DFT results

A Co-on-Ni substitution in NiSi [Pnma] was studied in optB86b-vdW on r²SCAN geometries (remark: not checked against measurements), where its solution energy (against bulk Co and bulk Ni) equals -0.22 eV.
Sc-O bond breaking by OH⁻(aq) in Sc<sub>2</sub>O<sub>3</sub> modeled as a Sc(OH)F(H<sub>2</sub>O)-OSc(OH)<sub>2</sub>(H<sub>2</sub>O) cluster (3 further explicit waters, etchant at 1 mol/L, hydrolysis) was studied in PBE0-D3(BJ)/SMD//B3LYP-D4 (remark: this method missed its lab check; includes the metal's uptake of water; the metal may hold too few waters; forms with a further bridge, which can be much lower, were left out), where its Gibbs energy of the reactant complex relative to the separated reactants (25 °C) equals -74.4 kJ/mol, its Gibbs energy of the transition state relative to the separated reactants (Sc-O breaks, 25 °C) equals -36.9 kJ/mol and its Gibbs energy of the product complex relative to the separated reactants (25 °C) equals -46.2 kJ/mol.
Se on N's site in β-Si3N4 [P63/m] (on the N site with 3 Si neighbours at a mean 1.73 Å, net spin 1 μB at charge 0 and 0 μB at charge -1) was studied in HSE06 + one-dimensional multiphonon theory (remark: one charge is never the lowest (negative U); such values missed their lab check badly, and real capture can be far faster), where its direct multiphonon capture cross-section at 300 K (electron capture at charge 0) equals 1.6e-16 cm², its direct multiphonon capture cross-section at 150 K (electron capture at charge 0) equals 1.3e-16 cm², its direct multiphonon capture cross-section at 450 K (electron capture at charge 0) equals 2.2e-16 cm², its direct multiphonon capture coefficient at 300 K (electron capture at charge 0) equals 2.2e-09 cm³/s and its activation energy of the capture cross-section near 300 K (electron capture at charge 0) equals 0.02 eV.
The (0001) lamella of four cubic-stacked layers in GaAs [P6<sub>3</sub>mc] (both faces together) was studied in PBEsol on r²SCAN geometries, where its step in an electron's potential energy across the fault (going towards the cation face) equals 0.004 eV.
the aqueous cleavage of the Si-O bond of Si(OH)-O at a corner of the cube Si8O12, whose other corners bear H (a cluster model of SiO2) by OH⁻ (3 further explicit waters, etchant at 1 mol/L, associative path) was studied in ωB97M-V/C-PCM//B3LYP-D4 (remark: this method missed its lab check), where its Gibbs energy barrier at 25 °C (largest rise from the reactants or any minimum reached first) equals 64.2 kJ/mol and its log10 of the Eyring rate per bond in s⁻¹ (25 °C, 1 mol/L of etchant) equals 1.5.
Within RPBE on rescaled r²SCAN geometries, O bound to the Si vacancy in TiSi [Pnma] (O next to 5 Ti, including the vacancy's formation, O taken from H2O with release of H2, removed Si referred to the pure element) (remark: not checked against measurements) is found to have a solution energy (without zero-point energy) of 1.13 eV and a solution energy (with zero-point energy from r2SCAN) of 0.91 eV.
An O atom (bonded to 2 In and 1 Ga; 2.62 Å from the defect) at an O vacancy holding two H (charge +2; as one H on metal and a hydroxyl; the missing O was bonded to 1 In, 1 Ga and 2 Zn; nearest metals Ga at 1.8 Å, Zn at 2.1 Å, In at 2.5 Å, Zn at 2.9 Å and Zn at 3.5 Å) in amorphous mixed oxide of indium, gallium and zinc in the atomic proportions 4:2:3 was studied in HSE06 on r²SCAN geometries (remark: such values missed their lab check; a learned potential made the glass), where its quadrupole coupling C_Q of ¹⁷O equals -4.43 MHz.
Within r²SCAN+rVV10, polar orthorhombic (Pca21) HfO<sub>2</sub> with Ba on 3.12% of the cation sites and compensating vacancies on 1.56% of the O sites (clamped to the polar phase's (001) plane at +1% biaxial strain, in its own lowest orientation, one quasi-random Hf31BaO63 cell) is found to have a mean Bader charge of Ba of 1.53 e, a mean Bader charge of Hf of 2.73 e and a mean Bader charge of O of -1.36 e.
SiBr<sub>4</sub> + SiH<sub>3</sub>N(CH<sub>3</sub>)<sub>2</sub> → SiBr<sub>3</sub>N(CH<sub>3</sub>)<sub>2</sub> + SiH<sub>3</sub>Br (gas-phase ligand exchange) was studied in transition-state theory with Eckart tunneling on ωB97M-V//ωB97X-D3(BJ) (remark: not checked against measurements; part of the path wasn't followed, so the barrier may be higher), where its log10 of the reaction probability per collision (100 °C, high-pressure limit) equals -17.2, its log10 of the reaction probability per collision (200 °C, high-pressure limit) equals -15.0, its log10 of the reaction probability per collision (300 °C, high-pressure limit) equals -13.5 and its log10 of the reaction probability per collision (400 °C, high-pressure limit) equals -12.4.
Within r²SCAN+rVV10//rev-vdW-DF2, the elementary step CH<sub>3</sub>OH* + Cl* → CH<sub>3</sub>O* + HCl* on Rh(111) (remark: not checked against measurements; the slab's lower magnetic state isn't used) is found to have a reaction energy (each species adsorbed separately) of 1.44 eV.
Si–Cl bond cleavage by F⁻ in SiH(SiH<sub>3</sub>)<sub>2</sub>–Cl (a cluster model of halogen-etched silicon) in aqueous solution (3 further explicit waters, etchant at 1 mol/L, associative path) was studied in LC-ωPBE-D3(BJ)/SMD//B3LYP-D4 (remark: this method missed its lab check; rough, as its top isn't a saddle), where its Gibbs energy barrier at 25 °C (largest rise from the reactants or any minimum reached first) equals 36.6 kJ/mol and its log10 of the Eyring rate per bond in s⁻¹ (25 °C, 1 mol/L of etchant) equals 6.4.
An In atom (bonded to 5 O; 3.99 Å from the defect) at an O vacancy (charge 0; the missing O was bonded to 1 In, 1 Ga and 2 Zn; nearest metals In at 1.9 Å, Zn at 2.0 Å, Zn at 2.2 Å, Ga at 2.3 Å and Zn at 3.6 Å) in amorphous InGaZnO4 of low density (5.53 g/cm³) was studied in r²SCAN (remark: not checked against measurements; a learned potential made the glass; with the core hole its sign may differ), where its initial-state In 1s binding-energy shift (relative to its element's mean in the defect-free film) equals -0.06 eV and its initial-state In 1s binding-energy shift (relative to the same atom without the defect) equals 0.33 eV.
Within transition-state theory on r²SCAN+rVV10, the reaction Si-O + H2 → Si-H + H-O of one molecule with one Si-O bond in organosilicate glass (SiCOH) with one methyl group to each Si (modelled as Si22C22O33H66) (at one 1.63 Å bond picked for a low product, with the attacked Si bonded to 3 O and 1 C, and the leaving O to 2 Si at an angle of 135° to the bond) (remark: not checked against measurements; the glass is a bond-switching model; may be several orders of magnitude too high; no tunnelling or back reaction) is found to have a log10 of the rate constant in s⁻¹ (once the molecule is beside the bond, 25 °C) of -26.3 and a log10 of the rate per bond in s⁻¹ (in equilibrium with the gas at 1 bar, 25 °C) of -37.0.
Within rev-vdW-DF2, dissociation of adsorbed CH<sub>3</sub>NCCH<sub>2</sub> into CH<sub>2</sub>CNCH<sub>2</sub>* and H* on Si-terminated CoSi<sub>2</sub>(111) (remark: not checked against measurements) is found to have a reaction energy (each species adsorbed separately) of 0.98 eV.
wurtzite GaN with Lu on 50% of the cation sites (stress-free, one quasi-random Ga24Lu24N48 cell, single domain) was studied in LDA (remark: not checked against measurements), where its piezoelectric constant e33 equals 2.49 C/m², its piezoelectric constant e31 equals -0.62 C/m², its piezoelectric constant e15 equals -0.22 C/m² and its piezoelectric constant e31,f of a clamped film equals -2.55 C/m².
Within r²SCAN, a Ga atom (bonded to 4 O; to 5 O without the defect; 3.68 Å from the defect) at interstitial H (charge -1; as a hydroxyl; nearest metals Ga at 2.3 Å, Zn at 2.3 Å, In at 2.6 Å, Ga at 2.8 Å and Ga at 3.0 Å) in amorphous mixed oxide of indium, gallium and zinc in the atomic proportions 1:2:1 (remark: not checked against measurements; a learned potential made the glass; it may ionize in a larger cell; metals trap two of the electrons, and in HSE06 such forms are almost never as stable as charge +1; without the cell's charged background, about 0.2 eV higher per unit of positive charge; with the core hole its sign may differ) is found to have an initial-state Ga 1s binding-energy shift (relative to its element's mean in the defect-free film) of 0.11 eV and an initial-state Ga 1s binding-energy shift (relative to the same atom without the defect) of 0.05 eV.